Mo2WRu3Ni6 (C2/m) | WC | density of states within about 0.4 eV of the Fermi level 0.899 states/eV per atom
monoclinic Al<sub>2</sub>HfN<sub>2</sub> (C2/m, monoclinic) | LDA (VWN) | density of states within about 0.4 eV of the Fermi level 0.286 states/eV per atom
orthorhombic VCr<sub>3</sub> (Immm, orthorhombic) | LDA | density of states within about 0.4 eV of the Fermi level 0.637 states/eV per atom
monoclinic Au<sub>3</sub>Co<sub>2</sub>NiO<sub>6</sub> (C2/m, monoclinic) | LDA (remark: not the ground state) | density of states within about 0.4 eV of the Fermi level 0.461 states/eV per atom | spin polarisation near the Fermi level 21.80 % | largest spin moment on one atom 0.691 μB
triclinic Ta<sub>3</sub>NbAs<sub>4</sub>O<sub>4</sub> (P1, triclinic) | HSE06 | density of states within about 0.4 eV of the Fermi level 0.226 states/eV per atom
tetragonal TaPd (P4/nmm, tetragonal) | r2SCAN+rVV10 | density of states within about 0.4 eV of the Fermi level 0.559 states/eV per atom
orthorhombic CoRh<sub>2</sub>Ni<sub>3</sub>Zn<sub>6</sub> (Immm, orthorhombic) | HSE06 | density of states within about 0.4 eV of the Fermi level 0.316 states/eV per atom | energy of mixing from RhNiZn2 and CoNiZn2 in the Fm-3m structure 7.458 meV/atom
orthorhombic BaSrCu<sub>2</sub>Sb<sub>2</sub> (Imm2, orthorhombic) | optB86b-vdW | density of states within about 0.4 eV of the Fermi level 0.222 states/eV per atom
TaVCu6Zn4 (I4/mmm), +1.2% shear strain between [110] and [001] | MS-B86bl | density of states within about 0.4 eV of the Fermi level 0.487 states/eV per atom
tetragonal Sc<sub>2</sub>FeRu (P4/mmm, tetragonal) | vdW-DF2 | density of states within about 0.4 eV of the Fermi level 1.137 states/eV per atom | spin polarisation near the Fermi level -55.86 % | largest spin moment on one atom 1.379 μB
trigonal Mn<sub>2</sub>SnNi<sub>9</sub> (P-3m1, trigonal) | PBEsol+SOC | density of states within about 0.4 eV of the Fermi level 1.083 states/eV per atom | largest spin moment on one atom 3.228 μB | largest orbital moment on one atom, in size 0.019 μB
monoclinic MgCd<sub>2</sub>Ge<sub>3</sub>As<sub>6</sub> (C2, monoclinic) | GGA-PBEsol | density of states within about 0.4 eV of the Fermi level 0.212 states/eV per atom | shear modulus (Hill average) 21.53 GPa | Young's modulus (Hill average) 57.45 GPa | highest zone-centre vibration of the computed cell 310.6 cm⁻¹ | Poisson's ratio (Hill average) 0.334 | longitudinal speed of sound in a polycrystal 4.118 km/s
tetragonal Nb<sub>10</sub>ReNi (I4/mmm, tetragonal) | TM | density of states within about 0.4 eV of the Fermi level 0.985 states/eV per atom
monoclinic TaNbPt<sub>2</sub>S<sub>6</sub>Se<sub>2</sub> (Cm, monoclinic), -4.5% (001) biaxial strain | rVV10 | density of states within about 0.4 eV of the Fermi level 0.390 states/eV per atom | energy relative to the unstrained cell 29.84 meV/atom | mean in-plane stress, positive in tension -5.553 GPa
orthorhombic V<sub>2</sub>MoAl (Immm, orthorhombic) | r²SCAN | density of states within about 0.4 eV of the Fermi level 1.044 states/eV per atom
Si2Ge3C (Imm2) | LDA | density of states within about 0.4 eV of the Fermi level 0.046 states/eV per atom | shear modulus (Hill average) 77.64 GPa | Young's modulus (Hill average) 187.6 GPa | highest zone-centre vibration of the computed cell 656.4 cm⁻¹ | energy of mixing from Si5C and Ge5C in the Imm2 structure 75.53 meV/atom | Poisson's ratio (Hill average) 0.208